{"formula": "triclinic RuTeCl", "sg": "P1̄", "case": "P1̄ ordered phase, 54% dissimilar pairs", "xc": "optB88-vdW", "remark": "doubtful: it includes the strain energy of another functional's geometry", "ΔE relative to the C2/m configuration [meV/atom]": -34.70}